Computed values

1. a free-standing (111) film of 5 cation layers cut from cubic P-43m ZrO2, at +1.5% biaxial strain, bare, held to its symmetry: r2SCAN+rVV10 (remark: not checked against measurements; keeps its phase only while its symmetry is held) interplanar spacing of cation planes 1 and 2, indexed from the surface with the higher vacuum energy level 2.853 angstrom, interplanar spacing of cation planes 2 and 3, indexed from the surface with the higher vacuum energy level 2.902 angstrom, interplanar spacing of cation planes 3 and 4, indexed from the surface with the higher vacuum energy level 2.899 angstrom, interplanar spacing of cation planes 4 and 5, indexed from the surface with the higher vacuum energy level 2.854 angstrom
2. unsupported 5-cation-layer HfO2 (111) slab cleaved from the centrosymmetric orthorhombic Pbcn phase, indexed on a 4.9 × 5.7 × 5.2 Å cell, at -1.5% biaxial strain, bare: r2SCAN+rVV10 (remark: not checked against measurements; the film left that phase as it relaxed, and what it became depends on the search) cation layer 1–2 spacing (surface layer = 1, avg. of both sides) 2.855 angstrom, cation layer 2–3 spacing (surface layer = 1, avg. of both sides) 2.858 angstrom
3. freestanding (010)-oriented monoclinic Hf0.5Zr0.5O2 (P21/c) thin film with a thickness of 6 cation layers, Hf and Zr in alternate planes, with 1 HCl taken up on each face per 27 Å² cell: r2SCAN+rVV10 (remark: not checked against measurements; sensitive to the arrangement of H) interplanar spacing of cation planes 1 and 2, indexed from the surface with the higher vacuum energy level 2.604 angstrom, interplanar spacing of cation planes 2 and 3, indexed from the surface with the higher vacuum energy level 2.613 angstrom, interplanar spacing of cation planes 3 and 4, indexed from the surface with the higher vacuum energy level 2.599 angstrom, interplanar spacing of cation planes 4 and 5, indexed from the surface with the higher vacuum energy level 2.611 angstrom, interplanar spacing of cation planes 5 and 6, indexed from the surface with the higher vacuum energy level 2.606 angstrom
4. a free-standing (010) film of 3 cation layers cut from β (C2/m) Ga2O3, indexed on a 12.2 × 3.0 × 5.8 Å cell, bare: r2SCAN+rVV10 (remark: not checked against measurements; the film left that phase as it relaxed, and what it became depends on the search) cation layer 1–2 spacing (surface layer = 1, avg. of both sides) 1.540 angstrom